First-principles data

Formula & Symmetry & System & Method & Remark & Result \\
\hline
ordered Al$_{3}$Si$_{0.5}$Ge$_{0.5}$ & P$\bar{6}$m2, No. 187 & under uniaxial strain of +1.5% in the [1$\bar{1}$00] direction & PBE & doubtful & energy relative to the unstrained cell 1.180 meV/atom \\
Ga$_{2}$AlBN$_{4}$ & Pm, No. 6 & -3% (001) biaxial strain & rSCAN & - & energy relative to the unstrained cell 27.33 meV/atom; mean in-plane stress, positive in tension -15.25 GPa \\
ScInSiGeO7 & P1 & +2.4% biaxial strain in the (001) plane, other dimensions held & PBEsol & doubtful & energy relative to the unstrained cell 13.52 meV/atom \\
Sb$_{2}$SSeI$_{2}$ & - & freestanding sheet, in-plane strain: +1.5%, biaxial & PET-MAD-S 1.6+D3(BJ) (machine-learned potential) & - & energy relative to the unstrained cell 1.162 meV/atom; mean in-plane stress, positive in tension 0.383 N/m \\
SnSi$_{6}$Ge$_{7}$ & C2, No. 5 & -0.5% (100) biaxial strain & PBEsol & - & energy relative to the unstrained cell 0.519 meV/atom; mean in-plane stress, positive in tension -0.757 GPa \\
ordered Mg$_{0.5}$Zn$_{0.5}$O & R$\bar{3}$m, No. 166 & under uniaxial strain of +4.5% in the [0001] direction & PBE & - & energy relative to the unstrained cell 15.98 meV/atom; uniaxial stress, positive in tension 11.90 GPa \\
SrSnS$_{3}$ & Pnma, No. 62 & uniaxially strained by +4.5% along [100], zero transverse strain & MACE-MPA-0 (machine-learned potential) & - & energy relative to the unstrained cell 6.476 meV/atom; uniaxial stress, positive in tension 2.068 GPa \\
WTiCN & P$\bar{3}$m1, No. 164 & +1.5% (0001) biaxial strain & r²SCAN & doubtful: it includes the strain energy of another functional's geometry & energy relative to the unstrained cell -2.457 meV/atom \\